First-principles data

r²SCAN+rVV10 run on Ni3Te4 (R-3m), lattice fixed to that of Ni3Se4 finished: density of states within about 0.2 eV of the Fermi energy = 0.424 states/eV per atom
PET-OMAD-S (machine-learned potential) run on ordered HgSe0.8Te0.2 (P3m1), -0.5% strain applied along the [0001] axis finished: V/N = 30 A^3/atom
DFT (LDA) run on CrSbO4 (Cmmm) finished: net magnetization = 0.5 μ_B/atom
DFT (PBEsol) run on BeCu3O4 (P-43m) finished: lowest optical phonon frequency at Γ (imaginary shown as negative) = 55.43 cm-1
DFT (PBEsol) run on Al5Ag2Ta (I4/mmm) finished: formation energy per atom = -0.1 eV atom⁻¹
DFT (LDA) run on VZrSi2O7 (C2), FM finished: maximum local spin moment = 2.431 Bohr magnetons
DFT (PBEsol) run on Pd6FeMn2 (Fmmm) (remark: not the ground state) finished: V/N = 14 A^3/atom
LAK run on PtZrGe (Pnma), +1% biaxial strain parallel to (001), zero out-of-plane strain finished: density of states within about 0.4 eV of the Fermi energy = 0.238 states/eV per atom